Simulation summary

CdHgS2 (C2)
functional: r²SCAN
distance from sulfur to the furthest atom in its first coordination sphere: 2.761 angstrom

monoclinic ordered AgBTe0.5SSe0.5 (C2), +1.2% (001) biaxial strain
functional: r²SCAN
distance from sulfur to the furthest atom in its first coordination sphere: 1.938 angstrom
strain along the (001) plane normal: -1.085 %

monoclinic MgV2S6 (C2/m), -3% (001) biaxial strain
functional: r²SCAN
distance from sulfur to the furthest atom in its first coordination sphere: 2.750 angstrom
strain along the (001) plane normal: 2.634 %

herzenbergite (SnS), -1.2% (010) biaxial strain
functional: r²SCAN
distance from sulfur to the furthest atom in its first coordination sphere: 2.647 angstrom
strain along the (010) plane normal: 0.675 %

orthorhombic PbCd2S3 (Imm2), ε_[001] = +1.5%, uniaxial
functional: r²SCAN
distance from sulfur to the furthest atom in its first coordination sphere: 2.805 angstrom
avg. transverse strain εT: -0.653 %

Ag3PS4 (Pmn21), +1% biaxial strain in the (100) plane
functional: r²SCAN
distance from sulfur to the furthest atom in its first coordination sphere: 2.073 angstrom
strain along the (100) plane normal: -1.108 %

monoclinic ordered Cs1.25K0.75S0.5Se0.5 (Cm), ε_[100] = +2.4%, uniaxial
functional: r²SCAN
distance from sulfur to the furthest atom in its first coordination sphere: 3.601 angstrom
avg. transverse strain εT: -0.885 %

monoclinic ordered In0.5Ga0.5S0.5Te0.5 (Pm), +2% (001) biaxial strain
functional: PBEsol
distance from sulfur to the furthest atom in its first coordination sphere: 2.573 angstrom
strain along the (001) plane normal: -0.900 %

orthorhombic Zn6SeSTe4 (I222), -0.8% (010) biaxial strain
functional: HSE06
distance from sulfur to the furthest atom in its first coordination sphere: 2.448 angstrom
strain along the (010) plane normal: 0.647 %

orthorhombic CdPb2S3 (Immm)
functional: r²SCAN
distance from sulfur to the furthest atom in its first coordination sphere: 3.058 angstrom

monoclinic ordered Cu2ZrSe1.5S1.5 (Cm), -3% (001) biaxial strain
functional: r²SCAN
distance from sulfur to the furthest atom in its first coordination sphere: 2.798 angstrom
strain along the (001) plane normal: 2.618 %

HfZrS4 (P2/m), -2.4% biaxial strain in the (001) plane
functional: r²SCAN+D3(BJ)
distance from sulfur to the furthest atom in its first coordination sphere: 2.567 angstrom
strain along the (001) plane normal: 0.651 %

monoclinic ordered PbS0.5Se0.5 (C2/m), -1% (001) biaxial strain
functional: r²SCAN
distance from sulfur to the furthest atom in its first coordination sphere: 3.019 angstrom
strain along the (001) plane normal: 0.750 %

orthorhombic ordered Ta3Te1.5S0.5 (Amm2), ε_[010] = -2%, uniaxial
functional: r²SCAN+D3(BJ)
distance from sulfur to the furthest atom in its first coordination sphere: 2.605 angstrom
avg. transverse strain εT: 0.667 %

monoclinic Pt3TeS2Se3 (Cm), ε_[010] = -1%, uniaxial
functional: r²SCAN+D3(BJ)
distance from sulfur to the furthest atom in its first coordination sphere: 2.444 angstrom
avg. transverse strain εT: 0.650 %

monoclinic K2CaSn2S4 (C2/m), +3.6% (100) biaxial strain
functional: PBEsol
distance from sulfur to the furthest atom in its first coordination sphere: 2.808 angstrom
strain along the (100) plane normal: -4.746 %

orthorhombic S (C2221), +1.5% (001) biaxial strain
functional: HSE06+D3
distance from sulfur to the furthest atom in its first coordination sphere: 2.007 angstrom
strain along the (001) plane normal: -0.268 %

monoclinic In2S3 (C2/m), +1% (001) biaxial strain
functional: r²SCAN
distance from sulfur to the furthest atom in its first coordination sphere: 2.817 angstrom
strain along the (001) plane normal: -0.524 %

bismuthinite (Bi2S3), +0.75% (100) biaxial strain
functional: r²SCAN+D3(BJ)
distance from sulfur to the furthest atom in its first coordination sphere: 3.011 angstrom
strain along the (100) plane normal: -0.682 %

monoclinic Hf2ZrS6 (Cm), ε_[100] = +1%, uniaxial
functional: r²SCAN
distance from sulfur to the furthest atom in its first coordination sphere: 2.642 angstrom
avg. transverse strain εT: -0.461 %

PdPtSn2S8 (P-1), +3.6% biaxial strain in the (100) plane
functional: r²SCAN+D3(BJ)
distance from sulfur to the furthest atom in its first coordination sphere: 2.603 angstrom
strain along the (100) plane normal: -3.036 %

tetragonal CuGa2AsS2 (I-4m2), uniaxially strained by +2% along [100], zero transverse strain
functional: HSE06
remark: doubtful: two programs disagree under PBEsol
distance from sulfur to the furthest atom in its first coordination sphere: 2.364 angstrom

monoclinic HfZr2S2Se2Te2 (Cm), -1.2% (001) biaxial strain
functional: r²SCAN+D3(BJ)
distance from sulfur to the furthest atom in its first coordination sphere: 2.580 angstrom
strain along the (001) plane normal: 0.541 %

orthorhombic Au3SF2 (Immm), ε_[100] = +1.6%, uniaxial
functional: r²SCAN+D3(BJ)
distance from sulfur to the furthest atom in its first coordination sphere: 2.447 angstrom
avg. transverse strain εT: -0.650 %